Sc4PdCu2Ga (R-3m), (10-10) surface, 6.6 Å film by HISS -> electronic DOS in a window of about ±0.2 eV centered on the Fermi energy 0.466 states/eV per atom